First-principles data

α-cristobalite SiO2(101) with a single-silanol density of 4.9 nm⁻², band of the bend of OH bonded to Si (mixed with the Si-O stretch of OH bonded to Si; motion of the slab's own bonds; the lower in wavenumber of 2 such; 4 modes per cell) at the reacting site after the step O-MoOCl3* + H2O → O-MoOCl2(OH)* + HCl (earlier: MoOCl4 binds at O-H and loses Cl as HCl), 1.6 nm² supercell; PBEsol (remark: not checked against measurements; the product may have lower forms; rough, from few k-points); IR intensity per cell summed over both in-plane directions 270 km/mol